First-principles data

Compound	Symmetry	Method	Remark	Enthalpy of formation [eV per atom]
Cu<sub>3</sub>Al<sub>5</sub>	C2/m	MS-PBEl	doubtful: it includes the strain energy of another functional's geometry	-0.14